{"formula": "antiperovskite AlY3C", "xc": "r2SCAN meta-GGA", "polycrystalline shear modulus in the Voigt-Reuss-Hill approximation [GPa]": 69.79, "E_VRH [GPa]": 163.8, "C11 [GPa]": 184.4, "C12 [GPa]": 33.34, "C44 [GPa]": 66.21, "ν (Hill average)": 0.174}
{"formula": "ordered YNi2SiAs0.5P0.5", "sg": "Amm2", "xc": "HSE06 hybrid DFT", "theoretical electronic band gap [eV]": 0.00}
{"formula": "TaNb2V2Mo intermetallic", "sg": "Cmmm", "xc": "HSE06 hybrid DFT", "theoretical electronic band gap [eV]": 0.00}
{"formula": "ordered PbS1.5Se0.25Te0.25", "sg": "R3m", "case": "on the lattice of Sn4S6SeTe", "xc": "DFT (PBEsol)", "DOS within ~0.4 eV of EF [states/eV per atom]": 0.386}
{"formula": "ZnSeF", "sg": "C2", "case": "+2.4% biaxial strain in the (001) plane, other dimensions held", "xc": "r2SCAN meta-GGA", "strain energy per atom [meV per atom]": 4.684, "average in-plane stress (tensile positive) [GPa]": 1.424}
{"formula": "niobium ruthenium silicide NbRu3Si4", "sg": "R3", "case": "on the lattice of NbCo3Si4", "xc": "DFT (PBEsol)", "lowest zone-centre optic mode frequency (negative when imaginary) [cm-1]": 172.1}
{"formula": "RbCdP", "sg": "P4/nmm", "xc": "PET-OMat-S+D3(BJ) (machine-learned potential)", "C44 [GPa]": 12.00, "ν (Hill average)": 0.255, "longitudinal wave speed cL in a polycrystal [km s⁻¹]": 3.320, "vt (polycrystal) [km s⁻¹]": 1.904, "Debye temperature derived from elastic moduli [K]": 210.5}
{"formula": "Zn5CdSTe2Se3", "sg": "Cm", "xc": "rev-vdW-DF2", "atomic volume [Å³/atom]": 25.8}
{"formula": "CuYTe2", "sg": "R3m", "xc": "B3LYP", "theoretical Eg (direct) [eV]": 1.735}
{"formula": "CdCN2 (cadmium carbodiimide)", "sg": "R-3m", "case": "+3% biaxial strain in the (11-20) plane", "xc": "PBEsol+D3(BJ)", "theoretical Eg (direct) [eV]": 2.175}
{"formula": "barium magnesium telluride BaMgTe2", "sg": "R3m", "xc": "PBEsol+D3(BJ)", "B0 [GPa]": 45}
{"formula": "TiPtNiAl intermetallic", "sg": "F-43m", "xc": "DFT (PBEsol)", "DOS within ~0.2 eV of EF [states/eV per atom]": 0.847, "average band velocity magnitude at EF [10⁵ m/s]": 2.940, "directionally averaged bare plasma frequency [eV]": 3.832, "orientation-averaged ρλ product [10⁻¹⁶ Ω m²]": 10.43}